Within PBE, rhombohedral Hf2CAs (R-3m, No. 166) is found to have a formation energy from the elements of -0.95 eV atom⁻¹.

Within PET-OMAD-S (machine-learned potential), TiWO5 (Pmn21) (-1.2% biaxial strain in the (001) plane) is found to have a strain energy E_s of 3.214 meV atom⁻¹ and an average in-plane stress (σ_xx + σ_yy)/2 (tensile > 0) of -3.369 GPa.